compound; case; theory; remark; mean metal–ligand bond distance ⟨d⟩ in metal layer 7 numbered from the termination with the higher vacuum level [Å]; mean metal–ligand bond distance ⟨d⟩ in metal layer 8 numbered from the termination with the higher vacuum level [Å]; mean metal–ligand bond distance ⟨d⟩ in metal layer 9 numbered from the termination with the higher vacuum level [Å]; mean metal–ligand bond distance ⟨d⟩ in metal layer 10 numbered from the termination with the higher vacuum level [Å]; mean metal–ligand bond distance ⟨d⟩ in metal layer 11 numbered from the termination with the higher vacuum level [Å]; mean metal–ligand bond distance ⟨d⟩ in metal layer 12 numbered from the termination with the higher vacuum level [Å]
unsupported (210) nanosheet comprising 12 cationic layers of antipolar Pbca-Hf0.5Zr0.5O2; bare slab with cations ordered in alternating Hf and Zr planes, Miller indices for a 10.0 × 5.2 × 5.1 Å cell; r²SCAN+rVV10; not checked against measurements; 2.142; 2.142; 2.141; 2.137; 2.138; 2.069